Simulation summary

With rev-vdW-DF2 with spin-orbit coupling, we obtain for parallel bilayer GaSe with AbbA BccB stacking (anion sites in capitals, lowest plane first, at a biaxial strain of -4%) (remark: not checked against measurements) a mean electrostatic potential at the upper layer's atoms minus the lower's of -21.4 mV.